## amorphous SiO2 with 4.1 OH per nm², Hf atom (bonded to 4 O, and to O of the surface) of intact adsorbed Hf(OiPr)4, coverage 0.34 per nm²
HSE06 ΔSCF on r²SCAN+rVV10 geometries results
remark: its lab check passed, but had no case like this; one small patch, and a learned potential made the glass; the surface is metastable, as it has a lower form; its calibration, in a metal, may not carry over; at best metastable, as a reacted form is lower; less sure for a transition metal in a compound
Hf 4f7/2 binding energy (referenced to the vacuum level of the adsorbate-free surface, calibrated to one measured line): 21.41 eV